Simulation summary

At the mBEEF level, Mg6PtAg2 (10-11) (P-3m1, #164) (3.7 Å thick film) (remark: doubtful) shows a work function of 3.39 eV.

According to DFT-LDA, the (110) surface of CaMgYZn (P4mm) (10.1 Å film) has a work function of 3.30 eV.

According to r2SCAN+SOC, the (0001) surface of Ta2W3Mo2 (R-3m) (12.9 Å film) has a work function of 4.10 eV.

According to DFT (r2SCAN), the (100) surface of Co5Ag3 (Imm2) (3.9 Å film) has a work function of 4.09 eV.

According to BEEF-vdW, a sheet of TaPtS2Se2 (Cm) (2 layers) (remark: doubtful) has a work function of 5.09 eV.

According to DFT (PBEsol), LaFeSi3 (100) (I4mm, #107) (8.3 Å thick film) has a work function of 3.97 eV.

According to SCAN+rVV10, the (100) surface of SrCa2Ga2 (I4/mmm) (14.5 Å film) has a work function of 2.83 eV.

According to DFT (r2SCAN), a (110)-oriented slab of Ca2Pd2In3 (slab thickness of about 8 Å, indexed in the ordered cell, Ca atoms nearest the surface replaced with Ba) has a work function of 2.24 eV.

According to r2SCAN+D3(BJ)-ATM, MgSc5Se6 (010) (C2/m, #12) (11.5 Å thick film) has a work function of 3.04 eV.

According to hybrid DFT (HSE06), Co2AgCu (11-20) (R3m, #160) (7.8 Å thick film) (remark: doubtful: the run may have ended in a false, metastable or unconverged electronic or spin state) has a work function of 4.13 eV.

According to DFT (r2SCAN), YPdGe2 (010) (P2_1/m, #11) (8.5 Å thick film) has a work function of 4.04 eV.

According to DFT (PBEsol), the (0001) surface of MgGa2 (P63/mmc) (6.8 Å film) (remark: doubtful: the cells may differ in a second way, such as a distortion that only some of them made, so their differences needn't come from the stated change) has a work function of 3.86 eV.